Within DFT (r2SCAN), a Ga atom (bonded to 6 O; 3.46 Å from the defect) at interstitial H (charge -1; as a hydroxyl; nearest metals Ga at 2.4 Å, Ga at 2.5 Å, Ga at 2.6 Å, Ga at 3.0 Å and In at 3.1 Å) in amorphous phase of In-Ga-Zn-O with 1:4:1 cation stoichiometry (remark: not checked against measurements; a learned potential made the glass; metals trap two of the electrons, and in HSE06 such forms are almost never as stable as charge +1; without the cell's charged background, about 0.2 eV higher per unit of positive charge; with the core hole its sign may differ) is found to have an initial-state Ga 1s binding-energy shift (relative to its element's mean in the defect-free film) of -0.10 eV and an initial-state Ga 1s binding-energy shift (relative to the same atom without the defect) of -0.05 eV.
A Ga atom (bonded to 5 O; 2.84 Å from the defect) at interstitial H (charge -1; as a hydroxyl; nearest metals Ga at 2.5 Å, Ga at 2.8 Å, Ga at 2.8 Å, Ga at 2.8 Å and Zn at 3.2 Å) in amorphous gallium zinc oxide with an atomic Ga:Zn ratio of 5:1 was studied in DFT (r2SCAN) (remark: not checked against measurements; a learned potential made the glass; metals trap two of the electrons; without the cell's charged background, about 0.2 eV higher per unit of positive charge; with the core hole its sign may differ), where its initial-state Ga 1s binding-energy shift (relative to its element's mean in the defect-free film) equals -0.37 eV and its initial-state Ga 1s binding-energy shift (relative to the same atom without the defect) equals -0.38 eV.
Within DFT (r2SCAN), a Ga atom (bonded to 4 O; 3.64 Å from the defect) at an O vacancy (charge 0; the missing O was bonded to 3 Ga; nearest metals Ga at 1.6 Å, Ga at 1.6 Å, Ga at 2.7 Å, Ga at 3.1 Å and Ga at 3.6 Å) in Ga2O3 with an amorphous structure (remark: not checked against measurements; a learned potential made the glass; with the core hole its sign may differ) is found to have an initial-state Ga 1s binding-energy shift (relative to its element's mean in the defect-free film) of -0.07 eV and an initial-state Ga 1s binding-energy shift (relative to the same atom without the defect) of 0.02 eV.
A Ga atom (bonded to 4 O; 2.30 Å from the defect) at interstitial H (charge -1; as H on metal; nearest metals In at 1.7 Å, Ga at 2.3 Å, Ga at 2.7 Å, Ga at 2.9 Å and Ga at 3.0 Å) in amorphous indium gallium oxide with an atomic In:Ga ratio of 1:5 was studied in DFT (r2SCAN) (remark: not checked against measurements; a learned potential made the glass; usually not the lowest form at this charge; includes a lasting rearrangement of the glass; without the cell's charged background, about 0.2 eV higher per unit of positive charge; with the core hole its sign may differ), where its initial-state Ga 1s binding-energy shift (relative to its element's mean in the defect-free film) equals -0.12 eV and its initial-state Ga 1s binding-energy shift (relative to the same atom without the defect) equals -0.04 eV.
A Ga atom (bonded to 4 O; to 5 O without the defect; 2.31 Å from the defect) at an O vacancy holding one H (charge -1; as H on metal; the missing O was bonded to 2 In and 2 Ga; nearest metals Ga at 1.6 Å, Ga at 1.7 Å, In at 2.5 Å, In at 2.9 Å and In at 3.5 Å) in amorphous In-Ga-Zn oxide (In:Ga:Zn = 3:2:1) was studied in DFT (r2SCAN) (remark: not checked against measurements; a learned potential made the glass; metals trap two of the electrons, and in HSE06 such forms are almost never as stable as charge +1; includes a lasting rearrangement of the glass; without the cell's charged background, about 0.2 eV higher per unit of positive charge; with the core hole its sign may differ), where its initial-state Ga 1s binding-energy shift (relative to its element's mean in the defect-free film) equals 0.34 eV and its initial-state Ga 1s binding-energy shift (relative to the same atom without the defect) equals 0.43 eV.